Simulation summary

We ran PBEsol on HSE06 geometries on silicon replacing nitrogen (Si_N) in wurtzite GaN [P6_3mc, No. 186] (charge 0, spin 1/2, about C1 symmetry, nucleus: Ga with 4 N at 1.92 to 1.95 Å, 5.0 Å from the atom with the most spin) and found that its ⁶⁹Ga nuclear quadrupole coupling eQV_zz/h is -7.10 MHz and its Voronoi atomic spin population ρ is 0.007 electrons.